Q: What does rev-vdW-DF2 give for La8P4S3 (C2/m)?
A: The electronic density of states near the Fermi level (within about 0.4 eV) is 0.598 states/eV per atom.

Task: estimate the PET-OMat-S (machine-learned potential) result for a sulfur-on-tellurium substitution (S_{Te}) in Nb2Te (niobium telluride) (P4/nmm) (1-in-8 replacement) (remark: doubtful: it includes the strain energy of another functional's geometry).
Answer: substitutional energy -1.05 eV

Q: What does r2SCAN give for a (11-20)-oriented surface of Ru2RhCoAl4 intermetallic (R3m) (d_slab = 6.2 Å) (remark: doubtful: it includes the strain energy of another functional's geometry)?
A: The γ_surf is 2.46 J/m².

Q: What does SOGGA give for a ruthenium-on-tantalum substitution (Ru_{Ta}) in GdTaO4 (gadolinium tantalum oxide) (P2/c) (1-in-4 replacement)?
A: The net spin magnetisation per cell is 31 Bohr magnetons and the largest atomic spin magnetic moment is 6.806 Bohr magnetons.

Q: What does optB88-vdW give for a neutral sulfur vacancy defect (Vac_{S}) (site 3 of 4) in Cd6ZnS7 (cadmium zinc sulfide) (I-4m2) (28-atom supercell, elemental reference states)?
A: The defect formation energy is 2.66 eV.

Task: estimate the r2SCAN+SOC result for a tin-on-antimony substitution (Sn_{Sb}) in HfNb2Sb (hafnium niobium antimonide) (Cmcm) (dopant: Sn, 25%).
Answer: electronic density of states near the Fermi level (within about 0.4 eV) 0.674 states/eV per atom

Q: What does HSE06 give for neutral antisite selenium on the tellurium sublattice (Se_{Te}) in Cu2HgSnSe2Te2 (Fmm2) (32-atom supercell, elemental reference states) (remark: doubtful: it includes the strain energy of another functional's geometry)?
A: The defect formation energy is -0.26 eV.

Task: estimate the r2SCAN+SOC result for the (110) surface of ZrAgZn2 (Fm-3m) (9.0 Å film).
Answer: E_vac − E_F 4.31 eV

Q: What does r2SCAN+rVV10 give for a (11-20)-oriented surface of CoPtCu4 intermetallic (P-3m1) (d_slab = 7.8 Å)?
A: The E_vac − E_F is 4.60 eV.

Task: estimate the r2SCAN result for a neutral native scandium interstitial (Sc_{i}) in Sc3GaAl4N8 (scandium gallium aluminum nitride) (Cm) (supercell size: 32 atoms).
Answer: theoretical widest DOS gap near the Fermi level E_F 1.179 eV and theoretical energy separation between the highest filled and lowest empty states 0.000 eV

Task: estimate the PBEsol result for SrCaIr2Si2 (strontium calcium iridium silicide) (P4mm).
Answer: electronic density of states near the Fermi level (within about 0.4 eV) 0.488 states/eV per atom

Q: What does r2SCAN give for a silver-on-gold substitution (Ag_{Au}) in Sr3Au2 intermetallic (R-3) (1-in-12 replacement)?
A: The unit cell dimension a is 9.683 angstrom, the c lattice constant is 18.54 angstrom, the doped-site bond distance d_avg, averaged over the 9 nearest neighbours is 3.340 angstrom and the atomic volume change ΔΩ/Ω_0 is 0.517 %.

Task: estimate the HLE16 result for a (100)-oriented surface of MgCdZn4O6 (magnesium cadmium zinc oxide) (C2/m) (d_slab = 13.0 Å).
Answer: CBM depth below vacuum 4.46 eV

Task: estimate the OFR2 result for MnPd3Pt2 (C2) (remark: not the ground state).
Answer: theoretical bandgap 0.00 eV

Q: What does RS-DDH give for YGaI4 (C2/m)?
A: The theoretical widest DOS gap near the Fermi level E_F is 2.256 eV and the theoretical energy separation between the highest filled and lowest empty states is 2.256 eV.

Q: What does PBEsol give for an arsenic-on-nitrogen substitution (As_{N}) in Ba2PdCuN (barium palladium copper nitride) (P4/mmm) (1-in-6 replacement)?
A: The electronic density of states near the Fermi level (within about 0.4 eV) is 0.295 states/eV per atom.

Task: estimate the LDA result for the (100) surface of IrAl3 (P42/mnm) (16.3 Å film).
Answer: electronic density of states near the Fermi level (within about 0.2 eV) 0.368 states/eV per atom

Q: What does MVS give for a (100)-oriented surface of V4NiGa intermetallic (Cmmm) (d_slab = 9.8 Å)?
A: The electronic density of states near the Fermi level (within about 0.2 eV) is 0.979 states/eV per atom.

Q: What does r2SCAN give for Nb substituting for Sc in Sc3Ir2CoSn3 (P-62m) (1 in 9) (remark: doubtful)?
A: The electronic density of states near the Fermi level (within about 0.4 eV) is 0.349 states/eV per atom, the net spin magnetisation per cell is 1.095 Bohr magnetons and the largest atomic spin magnetic moment is 0.706 Bohr magnetons.

Q: What does r2SCAN+SOC give for a neutral carbon vacancy defect (Vac_{C}) (site 3 of 4) in Hf5ZrC4N2 (P3m1) (supercell size: 48 atoms)?
A: The electronic density of states near the Fermi level (within about 0.4 eV) is 0.201 states/eV per atom.

Task: estimate the r2SCAN result for a (110)-oriented surface of NiAlS2 (nickel aluminum sulfide) (I-42d) (d_slab = 5.5 Å).
Answer: total magnetic moment per atom 0.25 μB per atom

Q: What does r2SCAN give for a neutral scandium vacancy defect (Vac_{Sc}) (site 2 of 2) in Sc3Te4 (scandium telluride) (Cmmm) (supercell size: 28 atoms)?
A: The electronic density of states near the Fermi level (within about 0.4 eV) is 0.209 states/eV per atom.

Q: What does r2SCAN+rVV10 give for Ag substituting for Bi in Bi2Ge3O9 (P63/m) (1 in 4)?
A: The substitutional energy is 5.70 eV.

Task: estimate the PET-OMAD-S (machine-learned potential) result for SrMg2PtIn intermetallic (I4mm).
Answer: atomic volume 24.2 Å³ per atom